HSE06 run on NaScS2 (R-3m), -3% uniaxial strain along [11-20] finished: theoretical minimum vertical band gap = 3.399 eV
PET-OMat-S (machine-learned potential) run on Ti₄Mo₅Al (P4/mmm, #123) finished: Voigt–Reuss–Hill shear modulus = 26.95 GPa, Hill-averaged Young's modulus = 76.65 GPa, second-order elastic constant C11 = 197.1 GPa, second-order elastic constant C12 = 128.3 GPa, second-order elastic constant C13 = 149.1 GPa, second-order elastic constant C33 = 247.1 GPa
HSE06 run on VOCl₂ (vanadium oxydichloride) (C2/m, #12) finished: largest atomic spin magnetic moment = 1.071 μ_B
r2SCAN run on NbCu₂CoAl₂ (Pmma, #51), uniaxial [010] strain of +2% finished: unit cell dimension a = 4.181 Å, unit-cell parameter b = 2.901 Å, length of lattice vector c = 12.94 Å, mass density = 7.043 g/cm^3, avg. NN distance r_NN = 2.489 Å, minimum first-shell coordination distance d_min of Cu = 2.445 Å
HSE06 run on Mg₄Pd₃Cu (R3̄m, #166) finished: second-order elastic constant C33 = 155.6 GPa, second-order elastic constant C44 = 26.31 GPa, isotropic Poisson ratio (VRH) = 0.349, longitudinal wave speed c_L in a polycrystal = 4.513 km/s, transverse wave speed c_T in a polycrystalline solid = 2.174 km/s, Θ_D (elastic) = 289.4 K
WC run on Sc₂Ru₃Co (R3̄m, #166), uniaxial [0001] strain of +2% finished: DOS near E_F (about ±0.2 eV) = 0.921 states/eV per atom, spin polarisation near the Fermi level = -22.94 %, largest atomic spin magnetic moment = 0.492 μ_B
rVV10 run on PbH3Cl (Cmc21) finished: atomic volume = 17 Å^3/atom
PBEsol run on ZrNb2Ti3Ge2Si (Amm2) finished: optical reflectivity at a wavelength of 589 nm = 54.25 %, refractive index at 589 nm = 2.561, refractive index at 193 nm = 1.754, extinction coefficient κ (λ = 193 nm) = 2.123